When Zr5Sn3Se (space group P63/mcm) is calculated with r2SCAN, the mean Bader charge (Zr) is 1.21 e, the mean Bader charge (Sn) is -1.58 e and the mean Bader charge (Se) is -1.33 e.

We ran r2SCAN on TaFe (space group Pm-3m) and found that its mean Bader charge (Ta) is 0.84 e and its mean Bader charge (Fe) is -0.84 e.

We ran r2SCAN+U on Ba2YCr2F11 (space group P32) and found that its mean Bader charge (Ba) is 1.75 e, its mean Bader charge (Y) is 2.38 e, its mean Bader charge (Cr) is 1.58 e and its mean Bader charge (F) is -0.82 e.

We ran r2SCAN on alpha-TbB3O6 and found that its mean Bader charge (Tb) is 2.32 e, its mean Bader charge (B) is 2.44 e and its mean Bader charge (O) is -1.61 e.